| Compound | Symmetry | Case | Functional | Result |
|---|---|---|---|---|
| orthorhombic La2Ni2Y | Cmmm | - | BEEF-vdW | N(E) within ~0.2 eV of EF 0.866 states/eV per atom; direction-averaged Drude plasma frequency 2.987 eV; product of resistivity and electron mean free path, averaged over directions 20.24 10⁻¹⁶ Ω m² |
| orthorhombic AlV6Zn | Amm2 | same cell size and shape as V6AlSn | DFT-HSE06 | N(E) within ~0.2 eV of EF 0.657 states/eV per atom |
| monoclinic F5S2Si | C2/m | - | DFT-r2SCAN | N(E) within ~0.2 eV of EF 0.152 states/eV per atom |
| monoclinic ordered Hf0.5Ti0.5Si2 | C2/m | - | DFT-r2SCAN | N(E) within ~0.2 eV of EF 0.461 states/eV per atom; direction-averaged Drude plasma frequency 6.100 eV; product of resistivity and electron mean free path, averaged over directions 9.829 10⁻¹⁶ Ω m² |
| PdCu4Sb | F-43m | at 12 GPa | OFR2 | N(E) within ~0.2 eV of EF 0.373 states/eV per atom |
| La2CoNiSe6 | R-3 | - | optB88-vdW | N(E) within ~0.2 eV of EF 0.727 states/eV per atom |
| hexagonal NScZr | P-6m2 | under biaxial strain of +0.75% in the (11-20) plane | DFT-r2SCAN | N(E) within ~0.2 eV of EF 0.335 states/eV per atom; total energy per atom referenced to zero strain 1.538 meV/atom; average in-plane stress (tensile positive) 2.005 GPa |
| orthorhombic AlMg2Pd2 | Immm | +0.5% [001] uniaxial strain | AM05 | N(E) within ~0.2 eV of EF 0.380 states/eV per atom |